Simulation summary

When LuPaRh2 (P21/c) is calculated with r²SCAN, the mass per unit volume is 12.52 g/cm³, the energy relative to competing phases is 6 meV atom⁻¹ and the electronic DOS g(E_F) is 0.74 per eV per atom.
When LaAlSi (I41md) is calculated with PBE, the mass per unit volume is 4.69 g/cm³, the energy relative to competing phases is -88 meV atom⁻¹, the cohesive energy (E_coh) is 4.76 eV per atom and the electronic DOS g(E_F) is 0.12 per eV per atom.
When Fe2O2(CO3) (Imm2) is calculated with PBE, the mass per unit volume is 3.75 g/cm³, the energy relative to competing phases is 77 meV atom⁻¹ and the cohesive energy (E_coh) is 5.39 eV per atom.
We ran r²SCAN on SrPdSn2Bi (I4mm) and found that its mass per unit volume is 7.63 g/cm³, its energy relative to competing phases is 79 meV atom⁻¹, its cohesive energy (E_coh) is 3.47 eV per atom and its electronic DOS g(E_F) is 0.20 per eV per atom.
We ran r2SCAN+rVV10 on NaZrO(AsO4) (C2/c) and found that its mass per unit volume is 4.19 g/cm³ and its cohesive energy (E_coh) is 5.53 eV per atom.
When Th4Ni3Ir (P21/m) (non-spin-polarized) is calculated with r²SCAN, the mass per unit volume is 12.25 g/cm³, the cohesive energy (E_coh) is 6.16 eV per atom and the electronic DOS g(E_F) is 0.809 per eV per atom.
When RbLuSe2 (R-3m) is calculated with PBE, the mass per unit volume is 5.78 g/cm³, the energy relative to competing phases is -152 meV atom⁻¹ and the cohesive energy (E_coh) is 4.23 eV per atom.
We ran r²SCAN on Rb3TmS3 (C2/m) and found that its mass per unit volume is 3.43 g/cm³ and its energy relative to competing phases is 51 meV atom⁻¹.
We ran r2SCAN+rVV10 on Co2S7 (P21/m) and found that its mass per unit volume is 3.53 g/cm³, its energy relative to competing phases is -5 meV atom⁻¹ and its cohesive energy (E_coh) is 3.84 eV per atom.
We ran r²SCAN on EuZnSi (P63/mmc) and found that its mass per unit volume is 6.18 g/cm³, its energy relative to competing phases is -64 meV atom⁻¹, its cohesive energy (E_coh) is 3.35 eV per atom and its electronic DOS g(E_F) is 0.65 per eV per atom.
When Fe6GaAl (P4/mmm) is calculated with PBE, the mass per unit volume is 7.35 g/cm³, the energy relative to competing phases is 0 meV atom⁻¹, the cohesive energy (E_coh) is 4.60 eV per atom and the electronic DOS g(E_F) is 0.39 per eV per atom.
When CsMnCu3As2 (Pnma) is calculated with r2SCAN+rVV10, the mass per unit volume is 6.33 g/cm³, the energy relative to competing phases is 36 meV atom⁻¹, the cohesive energy (E_coh) is 3.55 eV per atom and the electronic DOS g(E_F) is 0.21 per eV per atom.